Calculated properties

When H interstitial defect in amorphous InGaZnO4 (sample #1 (168 atoms), Fermi level at the CBM, relative to ½H2) is calculated with DD-PBE0 (remark: a learned potential made the glass; the activation energy is too high, to judge by measurements; the highest saddle's energy is only estimated), the E_f + E_m (lowest formation energy, long-range migration barrier), q = +1 is 0.79 eV.